| crystal | symmetry | system | method | remark | bond length d of the most stretched Al–Al pair at a tensile strain of 0% [Å] | bond length d of the most stretched Al–Al pair at a tensile strain of 1% [Å] | bond length d of the most stretched Al–Al pair at a tensile strain of 2.5% [Å] | bond length d of the most stretched Al–Al pair at a tensile strain of 5% [Å] | bond length d of the most stretched Al–Al pair at a tensile strain of 7.5% [Å] | bond length d of the most stretched Al–Al pair at a tensile strain of 10% [Å] |
|---|---|---|---|---|---|---|---|---|---|---|
| V2AlC | P63/mmc | MAX-phase structure, in tension along [2-1-10], other stresses relaxed | r2SCAN | run without spin, though a magnetic state lies lower at the highest stress | 2.885 | 2.913 | 2.957 | 3.029 | 3.101 | 3.173 |